Simulation summary

Q: What does DFT-r2SCAN give for DyCo2Ge2 in I4/mmm?
A: The bulk modulus is 126 GPa.

Q: What does r2SCAN+U give for Ni3O11P3 in P2_1/c, monoclinic?
A: The bulk modulus is 66 GPa.

Q: What does DFT-r2SCAN give for potassium dititanate (K2Ti2O5) in C2/m, monoclinic?
A: The bulk modulus is 69 GPa.

Task: estimate the DFT-r2SCAN result for K2O6PSb in Pnma, orthorhombic.
Answer: bulk modulus 46 GPa

Task: estimate the DFT-r2SCAN result for AlCo4Mn3 in I4/mmm, tetragonal.
Answer: bulk modulus 202 GPa

Task: estimate the r2SCAN+rVV10 result for O4SnTi in Cmm2, orthorhombic.
Answer: bulk modulus 200 GPa

Q: What does DFT-r2SCAN give for B2Ir3 in Fdd2, orthorhombic?
A: The bulk modulus is 296 GPa.

Q: What does r2SCAN+U give for Cu2CoSiO5 in C2/m?
A: The bulk modulus is 127 GPa.

Q: What does DFT-r2SCAN give for TlBaVO4 in Pnma?
A: The bulk modulus is 53 GPa.

Q: What does r2SCAN+rVV10 give for BiTe2 in C2/m, monoclinic?
A: The bulk modulus is 27 GPa.

Task: estimate the DFT-r2SCAN result for FeMnSi2 in P2_1, monoclinic.
Answer: bulk modulus 192 GPa

Task: estimate the r2SCAN+rVV10 result for BiSc2Se in P6_3/mmc, hexagonal.
Answer: bulk modulus 76 GPa

Q: What does r2SCAN+rVV10 give for indium(II) sulfide (InS) in P6_3/mmc, hexagonal?
A: The bulk modulus is 32 GPa.

Q: What does DFT-r2SCAN give for C3NTa6 in R3, rhombohedral?
A: The bulk modulus is 302 GPa.

Task: estimate the DFT-PBEsol result for Au3Ca2Ga2 in Cmcm, orthorhombic.
Answer: bulk modulus 78 GPa

Q: What does DFT-r2SCAN give for HN2Zr6 in Pnnm, orthorhombic?
A: The bulk modulus is 142 GPa.

Q: What does r2SCAN+rVV10 give for Cu2Sc3Zr in P4/mmm, tetragonal?
A: The bulk modulus is 87 GPa.

Task: estimate the DFT-r2SCAN result for Fe8Ga2Ge in C2/m, monoclinic.
Answer: bulk modulus 150 GPa

Task: estimate the r2SCAN+rVV10 result for half-Heusler ScNiBi in F-43m.
Answer: bulk modulus 103 GPa

Q: What does DFT-PBEsol give for Ge4La3Rh4 in Immm, orthorhombic?
A: The bulk modulus is 123 GPa.

Task: estimate the DFT-r2SCAN result for HT-GePtTi in Pnma, orthorhombic.
Answer: bulk modulus 186 GPa

Task: estimate the DFT-r2SCAN result for Ba3Zn4 in Immm, orthorhombic.
Answer: bulk modulus 19 GPa

Q: What does DFT-r2SCAN give for Cd2InPd in P6_3/mmc, hexagonal?
A: The bulk modulus is 88 GPa.

Q: What does DFT-r2SCAN give for Hf2ZrSnN in Cmcm?
A: The bulk modulus is 154 GPa.